Q: What does r²SCAN with spin–orbit coupling give for orthorhombic Ni2S4V (Imma)?
A: The magnetic anisotropy constant is 0.20 MJ/m³ and the magnetic anisotropy energy is 0.048 meV per magnetic atom.

Q: What does r²SCAN with spin–orbit coupling give for La2CoPt (Amm2)?
A: The magnetic anisotropy constant is 0.30 MJ/m³ and the magnetic anisotropy energy is 0.18 meV per magnetic atom.

Task: estimate the r²SCAN with spin–orbit coupling result for MnGa2MoO6 (C2/c).
Answer: magnetic anisotropy constant 0.58 MJ/m³ and magnetic anisotropy energy 0.21 meV per magnetic atom

Q: What does r²SCAN with spin–orbit coupling give for orthorhombic FO7RuTa2 (Cmmm)?
A: The magnetic anisotropy constant is 0.23 MJ/m³ and the magnetic anisotropy energy is 0.19 meV per magnetic atom.